We ran RPBE//r2SCAN+rVV10 on the etch step *Hf + *OH + HF(g) + NH3(g) → *Hf-F + H2O(g) + NH3(g) (HF turning OH into H2O, with NH3 as the proton's relay) on aminated monoclinic HfO2(001), with 3.8 bridging NH2 and 3.8 bridging OH per nm² (1.06 nm² cell) (remark: not checked against measurements; other bonds change too; the barrier may be largely the molecule's release from another site; the path doesn't form the gaseous product; the surface is metastable, as it has a lower form) and found that its barrier for the reverse step, starting from the adsorbed products is 0.64 eV.

When the polar Pca2₁ phase of HfO2 with 6.25 cat.% Sr and 6.25 cat.% Mo (stress-free, one Hf28Sr2Mo2O64 SQS, homogeneous ferroelectric reversal along the tetragonal-mediated path) is calculated with HSE06 on r2SCAN+rVV10 geometries, the computed energy gap (at the transition state) is 3.50 eV.

We ran r2SCAN on BeO in P63mc (wurtzite structure, in tension along [10-10], other stresses relaxed) and found that its volume strain εV in tension at ε = 1% is 0.6 %, its volume strain εV in tension at ε = 2.5% is 1.6 %, its volume strain εV in tension at ε = 5% is 3.2 %, its volume strain εV in tension at ε = 7.5% is 4.9 %, its volume strain εV in tension at ε = 10% is 6.6 % and its volume strain εV in tension at ε = 12.5% is 8.6 %.

We ran rev-vdW-DF2 on TiCl4* → TiCl3* + Cl* on Si-terminated C54-TiSi2(111) with preadsorbed CH3 at 8.8 nm⁻² (slab cell with a surface area of 1.36 nm²) (remark: this method missed its lab check on clean surfaces' barriers; the surface itself rearranges; may include a further rebuilding of the surface; it binds differently on the clean surface) and found that its transition-state destabilization relative to the clean surface, both energies referenced to the gas (positive = less stable) is 1.65 eV.

When the aqueous oxidation of the Si-H bond of SiH2(NH2)-H (a cluster model of hydrogen-rich nitride or polysilazane) by HO2⁻ (3 more waters included explicitly, 1 mol dm⁻³ etchant, oxidation proceeds stepwise) is calculated with ωB97M-V/SMD//B3LYP-D4 (remark: this method missed its lab check; probably too high, as this functional overestimates saddles with a long O-O bond), the Gibbs energy of the fourth transition state relative to the separated reactants (H-O forms, Si-H breaks and O-O breaks, 25 °C) is 52.1 kJ/mol.

When Hf on Al's site next to Zr on Al's site in alpha-Al2O3 in R-3c (charge -1, spin 1/2, about C1 symmetry) is calculated with DD-PBE0 on HSE06 geometries, the spin population summed over all Al atoms is 0.04 electrons, the spin population summed over all Hf atoms is 0.27 electrons, the spin population summed over all O atoms is 0.31 electrons and the spin population summed over all Zr atoms is 0.38 electrons.

We ran HSE06 on Ge on Si's site next to Hf on Si's site in beta-Si3N4 in P63/m (net spin 1 μB at charge -1 and 0 μB at charge -2, in a metastable form at charge -1) (remark: it has rearranged away from the named sites; one charge is never the lowest (negative U); one vibration describes it poorly; such barriers missed their lab check, and real ones can be far lower) and found that its height of the crossing point above the initial-state minimum in the configuration coordinate diagram, electron capture at q = -1 is 1.83 eV, its Marcus-theory energy barrier to electron capture, initial charge -1 is 0.37 eV, its classical barrier for hole capture at charge state -2 (configuration-coordinate diagram) is 2.04 eV and its Marcus hole-capture barrier, q = -2 is 0.41 eV.

When the reaction O-GaMe2* + OH → O-GaMe(CH2)* + H2O (hydrogen abstraction by a radical; following O-H* + GaMe3 → O-GaMe2* + CH4; the grafted Ga is bonded to one O and one OH of the surface) on α-cristobalite SiO2(101) with 4.9 single silanols per nm² (1.63 nm² cell) is calculated with r2SCAN+rVV10 (remark: the saddle may be that of another motion; so low a frequency is only rough), the imaginary wavenumber of the transition state (lower limit) is 53 cm⁻¹.

We ran rev-vdW-DF2 on an ordered monolayer of the thiol C18H38S (R-SH → RS* + ½ H2, R = octadecyl) on bare RuAl(110) (remark: not checked against measurements; r2SCAN+rVV10's magnetism here may be an artefact; a small difference, which magnifies errors) and found that its energy change per molecule added on taking the packing density from 3.19 to 3.99 per nm² (negative if energy is released) is -3.9 eV and its energy change per molecule added on taking the packing density from 3.99 to 5.32 per nm² (negative if energy is released) is -2.6 eV.

We ran HSE06 on Br added to a threefold-coordinated C atom (bonded to three Si) near the interface of SiO2 with the polar surfaces of 4H-SiC (distance from interface 2 1.0 Å, within 4H-SiC, (000-1) C-face in contact with SiO2) (remark: one site in one model) and found that its net spin moment of the cell at charge 0 is 0.00 μ_B, its nearest-neighbor distance of the Br atom, to C, charge state 0 is 1.916 Å and its partial charge of the bromine atom from intrinsic atomic orbitals, charge state 0 is 0.14 e.

When Mn_N in TaN (tantalum(III) nitride) in P-62m, No. 189 is calculated with r2SCAN, the Bader charge on Mn is -0.65 e, the local magnetic moment on Mn is 0 μ_B, the V_rel is 10.1 Å^3, the nearest Mn–Ta separation is 2.11 Å and the nearest Mn–N separation is 2.13 Å.

We ran r2SCAN on N_O in HfZrO4 (hafnium zirconate) in Pc, No. 7 (O site, 2 Hf + 2 Zr neighbours at a mean 2.19 Å, net moment 0 μB at charge +5 and 1 μB at charge +4, metastable form at charge +5) (remark: it has rearranged away from the named sites; one charge is never the lowest (negative U); an unsure charge correction; one charge would lose its carrier to a band; a lower structure may be missing) and found that its configuration coordinate displacement ΔQ for the +5/+4 transition is 2.65 amu^½ Å and its largest atomic displacement between the +5 and +4 charge states is 0.16 Å.

We ran rev-vdW-DF2 on HfHF adsorbed on Hf/N-terminated HfN(100) (remark: this method missed its lab check) and found that its E_f relative to Hf(s) and HF(g) is -2.07 eV.

When Rh_Mg in MgO (magnesium monoxide) (charge +2, spin 1/2, about D4h symmetry, nucleus: O with 1 Rh at 2.04 Å and 5 Mg at 2.13 to 2.22 Å, 2.04 Å from the atom with the most spin, mean of 2 alike) is calculated with HSE06, the oxygen-17 hyperfine interaction tensor eigenvalue closest to zero is 1.40 MHz, the intermediate-magnitude principal value of the ¹⁷O hyperfine tensor is -1.64 MHz, the ¹⁷O principal hyperfine coupling constant (largest in magnitude) is -1.64 MHz and the core correction A1c to the ¹⁷O Fermi-contact hyperfine coupling is -1.69 MHz.

When HCO adsorbed on the MeCp-precovered Rh(211) surface (1.7 MeCp/nm²) (slab cell with a surface area of 1.78 nm²) is calculated with optB88-vdW//rev-vdW-DF2 (remark: the same calculation in rev-vdW-DF2 missed its lab check on clean surfaces; the layer rearranges into a lower form than its reference), the reaction energy to form it from the gases CH4, H2O and H2 is 0.90 eV.

We ran RPBE//rev-vdW-DF2 on CH2C(C)NH2 adsorbed on the Co/Si termination of CoSi2(110) (remark: the same calculation in rev-vdW-DF2 missed its lab check) and found that its reaction energy to form it from the gases CH4, NH3 and H2 is 5.01 eV.

We ran r2SCAN on Pt dissolved in NbAl3 (niobium trialuminide) in I4/mmm, No. 139 (Δμi ≤ 0 and vacancy E_f ≥ 0 as the only bounds on the rich limits, no limits from other compounds) (remark: this method missed its lab check) and found that its equilibrium activation energy for diffusion by the Al vacancy mechanism, relative to its most stable site (Nb-rich limit) is 4.15 eV and its equilibrium activation energy for diffusion by the Al vacancy mechanism, relative to its most stable site (Al-rich limit) is 5.62 eV.

When a free-standing 1.84 nm thick (110) film of Ni in Fm-3m (15 atomic layers) is calculated with RPBE on rescaled PBEsol geometries, the DOS at EF is 1.69 states/(eV atom).

We ran PBEsol on wurtzite AlN with 16.7% Mg and 16.7% Si on the cation sublattice ((0001) thin film, in-plane biaxial strain +2%, one Al32Mg8Si8N48 quasirandom supercell, homogeneous ferroelectric switching along the path through the planar h-BN-like configuration) (remark: the same calculation in r2SCAN+rVV10 missed its lab check; real films switch at far lower fields) and found that its intrinsic switching field from the maximum slope of the energy path, forward is 27.4 MV/cm and its intrinsic Ec from the steepest slope of the path (backward) is 27.4 MV/cm.

We ran PBEsol on r2SCAN geometries on a recoiling Al atom in AlSb in F-43m (bonded to 4 Sb, 144-atom cell at 0 K, kicked along [-1 1 0.2], 43° from pointing at a bonded neighbour, on a line that passes 0.6 Å from the Al atom 4.3 Å ahead, one trajectory after a recoil of 9.95 eV) (remark: not checked against measurements) and found that its total formation energy of the relaxed residual defects is 3.81 eV.

When a nearest-neighbor Sn_Ga–In_Ga pair in beta-gallium sesquioxide in C2/m, No. 12 (charge +1, on the Ga site with 6 O at 1.94 to 2.07 Å, atom: O with 2 Ga at 1.89 to 2.12 Å, 1 Sn at 2.10 Å and 1 In at 2.19 Å, 2.1 Å from the defect) is calculated with PBEsol ΔSCF on r2SCAN geometries (remark: such values missed their lab check), the ΔEB(O 1s) relative to the same site in the perfect lattice is 0.58 eV and the O 1s core-level binding energy shift relative to the average over O sites in the perfect crystal is 0.69 eV.

When an O atom (neighbours Zn at 2.04 Å (which has 4 O), In at 2.14 Å (6 O), In at 2.17 Å (6 O), In at 2.21 Å (6 O)) in amorphous In-Zn oxide (In:Zn = 2:1) (defect-free, quenched sample 8, 1 eV broadening, energy scale calibrated to ZnO's measured peak) is calculated with r2SCAN with a full core hole (remark: such values missed their lab check; a learned potential made the glass), the O K-edge onset energy (σ = 0.25 Mb) is 531.80 eV, the centroid energy of the O K-edge absorption spectrum between 528 and 548 eV is 538.43 eV, the oxygen K-edge absorption peak energy (1st of 3 peaks) is 533.6 eV, the photon energy of O K-edge absorption peak 2 of 3 is 536.1 eV and the E_peak (O K-edge absorption, peak 3 of 3) is 537.9 eV.

When Si_i point defect near the SiO2-on-Si3N4 interface (2.4 Å into amorphous Si3N4 from interface 1, bonded to 2 N + 1 O + 1 Si at charge +2 and to 2 N + 1 Si at charge -2) is calculated with HSE06 (remark: one site in one model; the defect moves or rebonds away from this site), the net spin moment of the cell at charge 0 is 0.00 μ_B, the nearest-neighbor distance of the Si atom, to N, charge state 0 is 1.741 Å and the partial charge of the silicon atom from intrinsic atomic orbitals, charge state 0 is 1.02 e.

When cyclo[CH(O)CHCHCHCHCH]* on Ir(100) is calculated with optB88-vdW//rev-vdW-DF2 (remark: the same calculation in rev-vdW-DF2 missed its lab check), the reaction energy to form it from the gases H2O, CH4 and H2 is 4.80 eV.

When P on In's site next to Se on P's site in zinc-blende InP in F-43m (charge +1, atom: Se with 3 In at 2.61 to 2.62 Å and 1 P at 3.12 Å, part of the defect) is calculated with HSE06 ΔSCF on r2SCAN geometries (remark: such values missed their lab check, which had only other elements; one k-point can split like atoms by about 0.3 eV), the Se 3d core-level binding energy shift relative to substitutional Se on the P site in charge state +1 is -0.86 eV.

We ran RPBE//r2SCAN+rVV10 on the reaction O-H* + Si2Cl6 → O-Si(SiCl3)Cl2* + HCl (first ligand exchange; SiCl3 = trichlorosilyl) on hydroxylated monoclinic ZrO2(-111), with 4.5 bridging OH per nm² (1.33 nm² cell) (remark: r2SCAN+rVV10 missed its lab check on barriers; a higher saddle may lie on the way; the saddle covers only part of the step) and found that its Ea (from the adsorbed state) is 0.95 eV, its transition-state energy relative to the separated reactants is 0.69 eV and its overall ΔE‡ including the desorption step (greatest rise from any state to any that follows it) is 0.95 eV.

When Rh on Ge's site in rutile GeO2 in P42/mnm (net spin 1 μB at charge 0 and 0 μB at charge -1) is calculated with HSE06, the configuration coordinate displacement ΔQ for the 0/-1 transition is 0.80 amu^½ Å and the largest atomic displacement between the 0 and -1 charge states is 0.06 Å.

When an H atom (neighbours Zn at 1.62 Å (which has 3 O), Zn at 1.66 Å (3 O); nearest O at 2.45 and 2.49 Å) at an O vacancy with one H 3.0 Å away (charge -1; as H on metal; the missing O was bonded to 1 In and 3 Zn; the metals nearest to the vacant site are Zn at 1.4 Å, Zn at 1.5 Å, In at 2.1 Å, Zn at 2.5 Å and Zn at 3.2 Å) in amorphous indium-zinc oxide (1:3 In:Zn) is calculated with HSE06 on r2SCAN geometries (remark: such values missed their lab check, which had only other elements; a learned potential made the glass; it may ionize in a larger cell; metals trap two of the electrons, and in HSE06 such forms are almost never as stable as charge +1; the sign means little, as η is near 1), the ²H NMR quadrupolar coupling parameter C_Q is 0.055 MHz and the electric field gradient asymmetry parameter is 0.96.

When an O atom (bonded to 2 In and 1 Ga; 3.18 Å from the defect) at an O vacancy with one H 3.2 Å away (charge -1; as H on metal; the missing O was bonded to 1 In, 1 Ga and 1 Zn; the metals nearest to the vacant site are In at 1.7 Å, In at 2.0 Å, In at 2.3 Å, Zn at 2.3 Å and Zn at 3.7 Å) in a-InGaZnO (In:Ga:Zn = 5:1:6) is calculated with HSE06 on r2SCAN geometries (remark: such values missed their lab check; a learned potential made the glass; the structure isn't a minimum in HSE06; metals trap two of the electrons, and in HSE06 such forms are almost never as stable as charge +1), the ¹⁷O quadrupolar coupling constant C_Q is 3.98 MHz.

When a nearest-neighbor Li_Al–Ga_Al pair in AlN (aluminium nitride) (charge -2, atom: N with 2 Al at 1.81 Å, 1 Ga at 1.88 Å and 1 Li at 2.01 Å, 1.9 Å from the defect) is calculated with r2SCAN ΔSCF (remark: such values missed their lab check), the N 1s core-level shift (CLS) referenced to the ideal bulk crystal is -1.99 eV, the N 1s initial-state CLS vs. defect-free bulk is -1.81 eV and the ΔEB(N 1s) due to final-state effects (vs. the pristine host) is -0.18 eV.

We ran RPBE-D3//r2SCAN+rVV10 on SiH3(NiPr2) on Si(110) whose top Si atoms each carry one H (non-dissociative adsorption, θ = 0.80 nm⁻²) (remark: not checked against measurements) and found that its Ead (negative values indicate attraction to the surface) is -0.41 eV.

When CH3OH on CO-precovered Ru(0001) (5.9 CO/nm²) (slab cell with a surface area of 1.02 nm²) is calculated with r2SCAN+rVV10//rev-vdW-DF2 (remark: the same calculation in rev-vdW-DF2 missed its lab check on clean surfaces), the adsorption energy, with more negative values meaning stronger binding is -1.21 eV and the weakening of adsorption relative to the clean surface (positive if weaker) is -0.30 eV.